Simulation summary

Within HSE, Ga27As26N (space group P1) is found to have a calculated band gap with SOC of 0.96 eV. triclinic ordered CuIn$_{0.0625}$Ga$_{0.9375}$TeS (space group P1, #1) was studied in HSEsol, where its calculated band gap with SOC equals 1.58 eV, its density equals 5.50 g/cm³ and its formation energy with respect to competing phases equals 40 meV atom⁻¹. monoclinic ordered Mg$_{0.125}$Cd$_{0.875}$O (space group Cm, #8) was studied in HSE, where its calculated band gap with SOC equals 1.44 eV, its density equals 6.21 g/cm³ and its formation energy with respect to competing phases equals 35 meV atom⁻¹. monoclinic In$_{7}$Sb$_{24}$AsS$_{48}$ (space group Cm, #8) was studied in HSE06+D3, where its calculated band gap with SOC equals 1.67 eV, its density equals 4.55 g/cm³ and its formation energy with respect to competing phases equals 120 meV atom⁻¹. Within HSE, Ba24Sc23GaO60 (space group Pm) is found to have a calculated band gap with SOC of 4.19 eV. triclinic ordered SrTa$_{1.875}$Nb$_{0.125}$O$_{6}$ (space group P1, #1) was studied in r2SCANh, where its calculated band gap with SOC equals 4.59 eV, its density equals 7.53 g/cm³ and its formation energy with respect to competing phases equals 0 meV atom⁻¹. Within r2SCANh, triclinic ordered Mg$_{0.125}$Zn$_{1.875}$TaN$_{3}$ (space group P1, #1) is found to have a calculated band gap with SOC of 3.44 eV, a density of 7.66 g/cm³ and a formation energy with respect to competing phases of 4 meV atom⁻¹. Within HSEsol, monoclinic ordered Ga$_{2}$TeSe$_{3.875}$S$_{0.125}$ (space group Cm, #8) is found to have a calculated band gap with SOC of 2.21 eV, a density of 5.33 g/cm³ and a formation energy with respect to competing phases of 2 meV atom⁻¹.